Calculated properties

* 1T-PtSe2 [P-3m1], Sb substituting for Pt, 1 in 9: r2SCAN+D3(BJ) energy of substitution 0.9 eV
* TiTaRu2 [Cmmm], Nb_Ti defect (site 2 of 2), 1 in every 6 substituted: hybrid DFT (HSE06) (remark: doubtful: it includes the strain energy of another functional's geometry) energy of substitution 1.6 eV